Formula	Symmetry	Theory	Volume [Å³/atom]
Al2 As1 Ga2 Sb3	Pm, monoclinic	PBEsol	27.2
Ga1 In1 S1 Se1	R3m, rhombohedral	SevenNet-0+D3(BJ) (machine-learned potential)	25.3
Y2Sc2InN5	C2/m	PBE	13.1
Ge1 O8 Sn2 Zn2	C2/m, monoclinic	MACE-MPA-0 (machine-learned potential)	13.6
Al7 Mg1	P6̄m2, hexagonal	MACE-MPA-0 (machine-learned potential)	17.2
O8 Sn1 Ti3	R3̄, rhombohedral	PBE	10.3
In2 S2 Te1	C2, monoclinic	rev-vdW-DF2	26.3
Cr1 O12 Re1 W2	I4/mmm, tetragonal	PET-OMat-S (machine-learned potential)	13.9
Bi2 S3 Sb2 Te3	Cm, monoclinic	PET-OMAD-S+D3(BJ) (machine-learned potential)	26.7
S2 Se4 Sn3	Cm, monoclinic	PBE+D3(BJ)	24.6
RbInTe2	I4/mcm	r2SCAN	37.5
Ca1 O2 Pb1	Pmma, orthorhombic	SevenNet-l3i5 (machine-learned potential)	16.7